First-principles data

Crystal & Space group & Method & Result \\
\hline
SnCu$_2$TlCl$_8$ & P-1 & r2SCAN+U+rVV10 & atomic volume 25.4 Å³/atom \\
PtIrSc$_2$ & P4/mmm & DFT (r2SCAN) & atomic volume 17.1 Å³/atom \\
C$_{16}$H$_{20}$FeN$_{14}$S$_2$ & P-1 & r2SCAN+rVV10 & E$_{form}$ -0.02 eV atom⁻¹ \\
Hf$_6$ON$_2$ & P-31m & DFT (r2SCAN) & spectral reflectance R(λ) at 450 nm 41 %; spectral reflectance R(λ) at 550 nm 45 %; spectral reflectance R(λ) at 633 nm 41 %; spectral reflectance R(λ) at 650 nm 39 % \\